{"compound": "Li3CuCl4", "space_group": "Pm-3m", "method": "r2SCAN+rVV10", "highest hole effective mass in any crystal direction [m_e]": 1.04, "splitting between the top two valence bands at the VBM [eV]": 0.00, "smallest vertical gap to the next band up among states near the conduction band edge [eV]": 2.93, "minimum energy spacing between the highest and second-highest valence bands near the band edge [eV]": 0.00, "absolute CBM offset between spin channels [eV]": 0.00, "magnitude of the exchange splitting of the valence band edge [eV]": 0.00}
{"compound": "BaAg2GeSe4", "space_group": "I222", "method": "r2SCAN+rVV10", "highest hole effective mass in any crystal direction [m_e]": 0.61, "splitting between the top two valence bands at the VBM [eV]": 1.74, "smallest vertical gap to the next band up among states near the conduction band edge [eV]": 1.68, "minimum energy spacing between the highest and second-highest valence bands near the band edge [eV]": 1.65, "highest conduction- or valence-band effective mass m* in any direction [m_e]": 0.61}
{"compound": "ilmenite-type zinc metagermanate", "space_group": "#148", "method": "r2SCAN meta-GGA", "highest hole effective mass in any crystal direction [m_e]": 4.60, "splitting between the top two valence bands at the VBM [eV]": 0.33, "smallest direct gap between the first and second conduction bands near the band edge [eV]": 3.65, "minimum energy spacing between the highest and second-highest valence bands near the band edge [eV]": 0.00}
{"compound": "Cs2PdI2Br4", "space_group": "#139", "method": "r2SCAN+rVV10", "highest hole effective mass in any crystal direction [m_e]": 1.248, "splitting between the top two valence bands at the VBM [eV]": 0.00, "highest conduction- or valence-band effective mass m* in any direction [m_e]": 1.62, "heavier of the conduction- and valence-band DOS masses [m_e]": 4.23}